- Pd8Mn2Nb (space group No. 12): r2SCAN mean Bader charge on niobium atoms 1.54 e, mean Bader charge on manganese atoms 0.87 e, mean Bader charge on palladium atoms -0.41 e
- HfLa2SrO6 (space group No. 146): r2SCAN in-plane (ab) hole effective mass 2.4 m_e, hole effective mass along [001] 6.8 m_e
- Cu3Au-type Zn3Ti: r2SCAN compression modulus 112 GPa
- VFr3OF5 (space group No. 107): r2SCAN+U shifted to the HSE06 gap static index of refraction (electronic only) 1.61, ε_inf 2.60, real refractive index (589 nm) 1.63, zero-frequency electronic birefringence Δn(0) 0.104, optical birefringence at 589 nm 0.113, Abbe no. 60
- Ru2Rh (space group Cmcm): r2SCAN wavelength of the dip in R(λ) 740 nm, reflectivity at the bottom of the spectral dip 71 %
- Nb4BC2 (space group No. 63): r2SCAN worst-axis resistivity scaling figure of merit ρ0 × λ 26.5 ×10⁻¹⁶ Ω m²
- GaCoGe (space group No. 62): r2SCAN G 59.3 GPa, Young's modulus 154 GPa, Poisson's ratio 0.30, ρ 7.75 g/cc, bulk modulus −V(∂P/∂V) 121 GPa, universal anisotropy index A^U 0.61
- Sc2SiAs (space group No. 63): r2SCAN (remark: metallic, and in good metals electrons carry most of the heat) bulk modulus divided by modulus of rigidity 1.52, longitudinal speed of sound 6.56 km/s, shear sound velocity 3.88 km/s, Debye velocity 4.30 km/s, Debye temperature (ΘD) 476 K, κ_min 1.1 W m-1 K-1
- RbFrTe5 (space group No. 8): r2SCAN+rVV10 mean Bader charge on francium atoms 0.76 e, mean Bader charge on rubidium atoms 0.81 e, mean Bader charge on tellurium atoms -0.31 e
- CoMgSb (space group No. 129): r2SCAN zz component of the Mg electric-field-gradient tensor in its principal axis system -0.47 ×10²¹ V/m², asymmetry parameter of the electric field gradient at Mg 0.00, size of the Mg NMR quadrupolar coupling CQ 2.25 MHz, position of the highest-frequency peak in the magnesium NQR spectrum 0.676 MHz, zz component of the Co electric-field-gradient tensor in its principal axis system -2.46 ×10²¹ V/m², asymmetry parameter of the electric field gradient at Co 0.00
- Hf2ZrIn (space group P4/mmm): r2SCAN In 5p orbital occupancy per atom 2.5, In 5p-band center vs. EF (occupied states) -2.61 eV
- SnPd3Ba2Sb4 (space group No. 115), recoil-free γ-ray resonance absorption by antimony-121: r2SCAN+rVV10 mean isomer shift δ with respect to InSb -0.20 mm/s